DFT results

At the DFT-LDA level, tetragonal SrHfO3 (space group I4/mcm) (+1.5% uniaxial strain along [110], other dimensions held) shows an electron band mass of 0.60 mₑ.